{"formula": "m-HfO2(-111) with surface hydroxyls present as bridging OH (2.3 nm⁻²) and terminal OH (2.3 nm⁻²)", "case": "reaction O-H* + RuO4 → O-RuO3(OH)*, 1.31 nm² cell, gas at 10 Pa", "xc": "transition-state theory on optB88-vdW//r²SCAN+rVV10", "remark": "r2SCAN+rVV10 missed its lab check on sticking probabilities; a lower path may exist; the adsorbed and transition states count from slightly different forms of the surface; the reference surface relaxed to a lower form; the surface rearranged as it relaxed", "Arrhenius activation energy of the reaction from the adsorbed state at 250 °C [eV]": 1.05, "log10 k_fwd (k_fwd in s⁻¹, adsorbed reactant) at 250 °C": 3.0, "log10(r_fwd / s⁻¹) per site at 250 °C, reverse reaction neglected": 0.2}